Formula & Symmetry & Case & Method & Result \\
\hline
SnSi2O6 & C222, #21 & - & HSE & calculated bandgap energy 4.94 eV \\
BiSbSeTe2 & Cm, #8 & -2.4% uniaxial deformation along [100] & r2SCAN+D3(BJ) & longest Se–neighbour distance in the first coordination sphere 3.256 Å; average strain perpendicular to the loading direction 0.506 % \\
scheelite-type cerium arsenate & - & - & GGA-PBEsol & formation energy per atom -2.34 eV per atom \\
ordered Hf0.5Zr0.5S2 & P2/m, #10 & +2% (100) biaxial strain, out-of-plane dimension fixed & PBE0@PBE & calculated bandgap energy 2.47 eV \\